| Compound | System | Theory | Remark | Segregation energy from a substitutional site in bulk NiSi (negative if bound) (most stable site) [eV] |
|---|---|---|---|---|
| Sn_Ni substitutional defect at the (110) twin boundary in MnP-type NiSi | areal solute density 1/0.68 nm⁻² | DFT (r2SCAN) | not checked against measurements | -0.80 |